First-principles data

H₂SeO₄ [P2₁2₁2₁, no. 19], +0.5% uniaxial strain along [010]; r2SCAN+D3(BJ); largest O–ligand distance in the first coordination shell 1.624 Å; average Poisson strain -0.079 %
Al2GaP2As [P3m1]; LDA; calculated bandgap energy 1.11 eV